{"formula": "SnZnO2", "sg": "#99", "xc": "r2SCAN", "remark": "doubtful", "harmonic mean of the directional hole effective masses [m_e]": 1.115}
{"formula": "Li2PtF6", "sg": "#136", "case": "under biaxial strain of +1% in the (001) plane", "xc": "mBJ", "remark": "doubtful", "harmonic mean of the directional hole effective masses [m_e]": 9.257}
{"formula": "Mg3HgF8", "sg": "#12", "xc": "PBE", "remark": "doubtful", "harmonic mean of the directional hole effective masses [m_e]": 2.744}
{"formula": "GeZr2TiO8", "sg": "#12", "xc": "PBE", "harmonic mean of the directional hole effective masses [m_e]": 1.852}
{"formula": "Sc2GaAlN4", "sg": "#44", "xc": "PBEsol", "harmonic mean of the directional hole effective masses [m_e]": 0.329, "E − E(P4/mmm ordering) [meV atom⁻¹]": -26.46}
{"formula": "CuF2", "case": "2D form, ε_biax = -1.2% in plane", "xc": "PBEsol+U", "harmonic mean of the directional hole effective masses [m_e]": 2.022, "maximum atom-resolved spin moment [μB]": 0.790}
{"formula": "ScSi2NbO8", "sg": "#119", "case": "under biaxial strain of -1.2% in the (110) plane", "xc": "PBEsol", "harmonic mean of the directional hole effective masses [m_e]": 2.253, "strain energy [meV atom⁻¹]": 3.349, "half-trace of the in-plane stress tensor (compression negative) [GPa]": -4.251}
{"formula": "PbSiCl6", "sg": "#5", "case": "uniaxially strained by +2.4% along [100]", "xc": "LAK", "harmonic mean of the directional hole effective masses [m_e]": 2.286}